Calculations on CaYPt4In2 (P-6m2) with r2SCAN meta-GGA yield a resistivity times mean free path along worst axis of 20.2 ×10⁻¹⁶ Ω m².

With r2SCAN meta-GGA, we obtain for Sc2Rh3Ga2 (C2/m) a resistivity times mean free path along worst axis of 22.1 ×10⁻¹⁶ Ω m².

Calculations on La6P5F (C2/m) with r2SCAN+rVV10 yield a resistivity times mean free path along worst axis of 31.4 ×10⁻¹⁶ Ω m².

With r2SCAN meta-GGA, we obtain for Pt2NbAl (P4/mmm) a resistivity times mean free path along worst axis of 14.1 ×10⁻¹⁶ Ω m².

With r2SCAN meta-GGA, we obtain for Y4Ag2InAl (R-3m) a resistivity times mean free path along worst axis of 22.6 ×10⁻¹⁶ Ω m².

With r2SCAN meta-GGA, we obtain for Y4GeSe3 (I4/mmm) a resistivity times mean free path along worst axis of 23.6 ×10⁻¹⁶ Ω m².

With r2SCAN+rVV10, we obtain for La6Ir2SeS3 (C2/m) a resistivity times mean free path along worst axis of 46.4 ×10⁻¹⁶ Ω m².

Calculations on SmOsSi3 (I4mm) with r2SCAN meta-GGA yield a resistivity times mean free path along worst axis of 21.0 ×10⁻¹⁶ Ω m².

Calculations on SrAu5Al2 (Immm) with r2SCAN meta-GGA yield a resistivity times mean free path along worst axis of 19.8 ×10⁻¹⁶ Ω m².

Calculations on Au4InSi (P-1) with r2SCAN meta-GGA yield a resistivity times mean free path along worst axis of 26.3 ×10⁻¹⁶ Ω m².

Calculations on YCoC2 (Cc) with r2SCAN meta-GGA yield a resistivity times mean free path along worst axis of 192 ×10⁻¹⁶ Ω m².

With r2SCAN meta-GGA, we obtain for Ti4ZnAl5 (P4/m) a resistivity times mean free path along worst axis of 23.4 ×10⁻¹⁶ Ω m².

With r2SCAN meta-GGA, we obtain for MnCo3 (Immm) a resistivity times mean free path along worst axis of 9.18 ×10⁻¹⁶ Ω m² and a spin polarisation of current of 50 %.

With r2SCAN meta-GGA, we obtain for Rb2NpIr3O12 (R-3m) a resistivity times mean free path along worst axis of 186 ×10⁻¹⁶ Ω m² and a spin polarisation of current of -9 %.

With r2SCAN meta-GGA, we obtain for Zr2Zn3 (Fdd2) a resistivity times mean free path along worst axis of 33.6 ×10⁻¹⁶ Ω m².

With r2SCAN meta-GGA, we obtain for Pt8Ga3Ge (Pm) a resistivity times mean free path along worst axis of 37.4 ×10⁻¹⁶ Ω m².

Calculations on Zr8CoNi2 (I4/mmm) with r2SCAN meta-GGA yield a resistivity times mean free path along worst axis of 18.9 ×10⁻¹⁶ Ω m².

Calculations on Y3Rh7As4 (C2/m) with r2SCAN meta-GGA yield a resistivity times mean free path along worst axis of 31.0 ×10⁻¹⁶ Ω m².

Calculations on Cr2RhN (P-6m2) with r2SCAN meta-GGA yield a resistivity times mean free path along worst axis of 15.6 ×10⁻¹⁶ Ω m².

With r2SCAN meta-GGA, we obtain for CaLaNiPd (Amm2) a resistivity times mean free path along worst axis of 20.7 ×10⁻¹⁶ Ω m².

With r2SCAN meta-GGA, we obtain for YCuZn11 (C2/m) a resistivity times mean free path along worst axis of 16.7 ×10⁻¹⁶ Ω m².

Calculations on Ac3SiSe2 (Immm) with r2SCAN+rVV10 yield a resistivity times mean free path along worst axis of 33.5 ×10⁻¹⁶ Ω m².

Calculations on AuSe2 (P2_1/m) with r2SCAN meta-GGA yield a resistivity times mean free path along worst axis of 350 ×10⁻¹⁶ Ω m².

With r2SCAN+rVV10, we obtain for YSc2Te4 (C2/m) a resistivity times mean free path along worst axis of 93.3 ×10⁻¹⁶ Ω m².